Calculated properties

At the rev-vdW-DF2//r2SCAN+rVV10 level, the reaction Zn (adatom) + In (top layer) → Zn (top layer) + In (adatom) (incorporation of an adatom) on clean (110) surface of InP (periodic surface cell, 1.47 nm²) (remark: not checked against measurements) shows an incorporation energy (negative if favourable) of -0.65 eV.

At the ωB97M-V//r2SCAN+rVV10 level, the reaction Mg (adatom) + Ga (top layer) → Mg (top layer) + Ga (adatom) (incorporation of an adatom) on clean (110) surface of GaAs (periodic surface cell, 1.35 nm²) (remark: not checked against measurements) shows an incorporation energy (negative if favourable) of -0.46 eV.

According to ωB97M-V//r2SCAN+rVV10, the reaction Bi (adatom) + As (top layer) → Bi (top layer) + As (adatom) (incorporation of an adatom) on clean Si(001)-2×1, with its top layer of As (2.36 nm² cell) (remark: not checked against measurements) has an incorporation energy (negative if favourable) of 0.64 eV.